## orthorhombic Ba₆Na₂CdIn₃ (#71)
HISS results
remark: doubtful: it includes the strain energy of another functional's geometry
energy of mixing from Ba2CdIn and Ba2NaIn in the Fm-3m structure: -5.213 meV/atom